Computed values

Calculations on Fm-3m NaCl(110) on C2/m MgV2O6(001) with r2SCAN+rVV10 with HSE06 band edges yield a valence band offset (film relative to the substrate) of -0.253 eV and a conduction band offset (film relative to the substrate) of 2.45 eV.
Calculations on the SiO2 (100) (I-42d)/AlGaAs2 (100) (P-4m2) [zincblende (110)] heterojunction with r2SCAN+rVV10 with HSE06 band edges yield a valence band offset (film relative to the substrate) of -4.22 eV and a conduction band offset (film relative to the substrate) of 1.86 eV.
With r2SCAN+rVV10 with HSE06 band edges, we obtain for the Ar (100) (Fm-3m)/MgTe (10-10) (P6_3mc) heterojunction a valence band offset (film relative to the substrate) of -4.95 eV and a conduction band offset (film relative to the substrate) of 2.35 eV.
Calculations on the SrMg2Sb2 (10-11) (P-3m1)/BaMg2Sb2 (10-11) (P-3m1) heterojunction with r2SCAN+rVV10 with HSE06 band edges yield a valence band offset (film relative to the substrate) of 0.0642 eV and a conduction band offset (film relative to the substrate) of 0.193 eV.
Calculations on the KCl (100) (Fm-3m)/Ca4As2O (001) (I4/mmm) heterojunction, lattice match 2 with r2SCAN+rVV10 with HSE06 band edges yield a valence band offset (film relative to the substrate) of -4.47 eV and a conduction band offset (film relative to the substrate) of 0.266 eV.
Calculations on the Si2N2O (100) (Cmc2_1)/AgScO2 (0001) (R-3m) heterojunction with r2SCAN+rVV10 with HSE06 band edges yield a valence band offset (film relative to the substrate) of -2.31 eV and a conduction band offset (film relative to the substrate) of 0.817 eV.
Calculations on Fm-3m Na2S(110) on Ibam Ba2ZnAs2(010) with r2SCAN+rVV10 with HSE06 band edges yield a valence band offset (film relative to the substrate) of -2.66 eV and a conduction band offset (film relative to the substrate) of -0.189 eV.
Calculations on the BN (0001) (P6_3/mmc)/BaZnO2 (10-10) (P3_121) heterojunction with r2SCAN+rVV10 with HSE06 band edges yield a valence band offset (film relative to the substrate) of 0.377 eV and a conduction band offset (film relative to the substrate) of 1.91 eV.
Calculations on the Si2CN4 (100) (Aea2)/Lu2O3 (100) (Ia-3) heterojunction with r2SCAN+rVV10 with HSE06 band edges yield a valence band offset (film relative to the substrate) of 0.672 eV and a conduction band offset (film relative to the substrate) of 0.725 eV.
With r2SCAN+rVV10 with HSE06 band edges, we obtain for Fm-3m SrS(100) on Fm-3m CsF(100) a valence band offset (film relative to the substrate) of 4.45 eV and a conduction band offset (film relative to the substrate) of 0.517 eV.
Calculations on Pnma LaFeO3(100) on Pnma YScO3(100) with r2SCAN+rVV10 with HSE06 band edges yield a valence band offset (film relative to the substrate) of 0.846 eV and a conduction band offset (film relative to the substrate) of -1.80 eV.
With r2SCAN+rVV10 with HSE06 band edges, we obtain for the CaF2 (111) (Fm-3m)/YPO4 (100) (I4_1/amd) heterojunction a valence band offset (film relative to the substrate) of -1.18 eV and a conduction band offset (film relative to the substrate) of 0.439 eV.
Calculations on the PbO (100) (Pbcm)/NdBO3 (011) (Pnma) heterojunction with r2SCAN+rVV10 with HSE06 band edges (remark: 4f levels left out) yield a valence band offset (film relative to the substrate) of 0.728 eV and a conduction band offset (film relative to the substrate) of -2.80 eV.
With r2SCAN+rVV10 with HSE06 band edges, we obtain for the Ba3V2O8 (01-12) (R-3m)/BaMg2Bi2 (10-11) (P-3m1) heterojunction a valence band offset (film relative to the substrate) of -4.73 eV and a conduction band offset (film relative to the substrate) of 0.0410 eV.
Calculations on the MgCl2 (0001) (P-3m1)/CsICl2 (01-12) (R-3m) heterojunction with r2SCAN+rVV10 with HSE06 band edges yield a valence band offset (film relative to the substrate) of -2.17 eV and a conduction band offset (film relative to the substrate) of 1.63 eV.
Calculations on the MgTe (10-10) (P6_3mc)/SrMg2As2 (0001) (P-3m1) heterojunction with r2SCAN+rVV10 with HSE06 band edges yield a valence band offset (film relative to the substrate) of -0.920 eV and a conduction band offset (film relative to the substrate) of 0.335 eV.